Calculated properties

Formula, Symmetry, System, Functional, Remark, Result
BaAg2GaSn(1 0 0) surface, P4/nmm, film 9.5 angstroms in thickness, DFT (PBEsol), -, N(E) within ~0.2 eV of E_F 0.564 states/eV per atom
tin sesquiselenide (Sn2Se3), R-3m, -, r2SCAN meta-GGA, -, N(E) within ~0.2 eV of E_F 0.339 states/eV per atom
TiNb4C4, I4/m, -, vdW-DF3-opt1, -, N(E) within ~0.2 eV of E_F 0.491 states/eV per atom
Mg3La4Co2(1 1 0) surface, P2/m, film 6.6 angstroms in thickness, DFT (PBEsol), -, N(E) within ~0.2 eV of E_F 0.956 states/eV per atom
V5Se4(1 0 1) surface, I4/m, film 9.2 angstroms in thickness, r2SCAN+SOC, "doubtful: the cells may differ in a second way, such as a distortion that only some of them made, so their differences needn't come from the stated change", N(E) within ~0.2 eV of E_F 0.675 states/eV per atom
CeRuSn, C2/m, -, DFT (PBEsol), -, N(E) within ~0.2 eV of E_F 1.227 states/eV per atom
Hf2Ir(1 0 0) surface, I4/mmm, film 4.9 angstroms in thickness, SG4, -, N(E) within ~0.2 eV of E_F 1.146 states/eV per atom
PtSTe(0 1 0) surface, P2_1/m, film 13.6 angstroms in thickness, vdW-DF2, -, N(E) within ~0.2 eV of E_F 0.368 states/eV per atom
MgRhPdZn, F-43m, "(110) surface, 4.3 Å film", HISS+SOC, -, N(E) within ~0.2 eV of E_F 0.225 states/eV per atom
Ti2Nb(0 0 1) surface, I4/mmm, film 17.5 angstroms in thickness, HSE06 hybrid DFT, -, N(E) within ~0.2 eV of E_F 1.232 states/eV per atom
Y3NiGa3Sn2, P-62m, -, DFT (PBEsol), -, N(E) within ~0.2 eV of E_F 0.484 states/eV per atom; polycrystalline shear modulus in the Voigt-Reuss-Hill approximation 39.64 GPa; Hill Young's modulus E_H 101.5 GPa; stiffness matrix element C11 109.5 GPa; stiffness matrix element C12 62.95 GPa; stiffness matrix element C13 50.18 GPa
Ti3WNi2, P4/mmm, -, DFT-LDA, -, N(E) within ~0.2 eV of E_F 1.184 states/eV per atom
ordered Sn0.25Ge0.75(11-20) surface, R-3, film 5.2 angstroms in thickness, HSE06 hybrid DFT, -, N(E) within ~0.2 eV of E_F 0.274 states/eV per atom
PtAgCu2(1 1 0) surface, P4/mmm, film 7.9 angstroms in thickness, DFT-LDA, doubtful, N(E) within ~0.2 eV of E_F 0.476 states/eV per atom
Ca5PdAg4, P4/mmm, "(110) surface, 10.2 Å film", HSE06 hybrid DFT, -, N(E) within ~0.2 eV of E_F 0.422 states/eV per atom
Zr2PtGe(0 1 0) surface, P2_1/m, film 3.9 angstroms in thickness, HSE06 hybrid DFT, -, N(E) within ~0.2 eV of E_F 0.792 states/eV per atom
HfTiSi, -, "(101) thin film, roughly 10 angstroms thick, using the ordered phase's crystallographic axes, outermost titanium atoms replaced by tantalum", r2SCAN meta-GGA, -, N(E) within ~0.2 eV of E_F 0.904 states/eV per atom
TiV4Pt5, P4/mmm, -, r2SCAN meta-GGA, -, N(E) within ~0.2 eV of E_F 0.701 states/eV per atom
GdGa2, P6/mmm, -, PBEsol+SOC, -, N(E) within ~0.2 eV of E_F 0.503 states/eV per atom; largest atomic spin magnetic moment 6.799 μB; magnitude of the largest atomic orbital magnetic moment 0.045 μB
MgPd3P, -, "(010) thin film, roughly 8 angstroms thick, using the ordered phase's crystallographic axes, outermost magnesium atoms replaced by mercury", r2SCAN meta-GGA, -, N(E) within ~0.2 eV of E_F 0.567 states/eV per atom
Ca3Pt2In3, P-62m, "(10-10) surface, 6.4 Å film", vdW-DF-cx, doubtful, N(E) within ~0.2 eV of E_F 0.764 states/eV per atom
Ni2ZnAl2, P-3m1, -, DFT-LDA, -, N(E) within ~0.2 eV of E_F 0.414 states/eV per atom
Sc3Co2Si4, C2/m, -, r2SCAN meta-GGA, -, N(E) within ~0.2 eV of E_F 0.548 states/eV per atom
PtNi5Al6(0 1 0) surface, Cmmm, film 12.3 angstroms in thickness, r2SCAN meta-GGA, -, N(E) within ~0.2 eV of E_F 0.434 states/eV per atom